r2SCAN meta-GGA gives Co₃FeS₈ (cobalt iron sulfide) (R3̄) a μ_0M_s of 0.21 T and a spin polarization ratio at the Fermi level of 100 %.

r2SCAN+rVV10 gives NaCuCrTe₃ (sodium copper chromium telluride) (P2₁/m) a μ_0M_s of 0.21 T and a spin polarization ratio at the Fermi level of 36 %.